{"formula": "Ag2CuAl4", "sg": "Imm2, no. 44", "case": "(110) slab, slab thickness = 11.3 Å", "xc": "BEEF-vdW", "work function [eV]": 4.5}
{"formula": "Mg3La4Ag", "sg": "P4/mmm", "case": "neutral La interstitial, 32-atom cell, from the pure elements", "xc": "LDA", "remark": "doubtful: it includes the strain energy of another functional's geometry", "defect formation energy [eV]": 1.9}
{"formula": "LiNbO3-type ZnTiO3", "xc": "DD-r2SCANH", "calculated max. energy gap near EF [eV]": 4.965, "calculated HOMO-LUMO gap [eV]": 4.965, "measured": "ZnTiO3 (R-3): band gap = 3.1 eV"}
{"formula": "GaAlAsSb", "sg": "R3m, no. 160", "case": "(11-20) slab, slab thickness = 6.3 Å", "xc": "LDA", "ionization potential (IP) [eV]": 5.1}
{"formula": "Hf6TiN7", "sg": "R-3, no. 148", "case": "neutral nitrogen interstitial (N_i), 28 atoms per supercell, pure elements as reference", "xc": "r2SCAN", "remark": "doubtful", "defect formation energy [eV]": 3.1}
{"formula": "C15 ZrFe2", "case": "neutral zirconium-on-iron antisite defect (Zr_Fe), supercell size: 24 atoms", "xc": "PBEsol", "mean outward displacement of first-shell atoms from the defect site [angstrom]": 0.080, "largest displacement of a host atom [angstrom]": 0.095}
{"formula": "Co4Pt5Ni", "sg": "P4/mmm, no. 123", "case": "(110) slab, slab thickness = 5.7 Å", "xc": "PBEsol", "calculated E_gap [eV]": 0.0}
{"formula": "Co4Hf2SiGe3", "sg": "Amm2, no. 38", "xc": "PBEsol", "remark": "doubtful: it relaxed to a cell whose proportions differ from the given one's by over 8%", "formation energy per atom [eV atom⁻¹]": -0.6}